a near-interface O vacancy complexed with 2 H atoms at a-SiO$_2$/β-Ga$_2$O$_3$(-201) (depth 1.0 Å in β-Ga$_2$O$_3$ (from interface 1)) was studied in r2SCAN meta-GGA (remark: one site in one model; not checked against measurements), where its binding energy (positive if bound) relative to 2 separate atoms of interstitial H 5.2 Å into the β-Ga2O3 (Fermi level at the CBM of β-Ga2O3) equals 1.65 eV.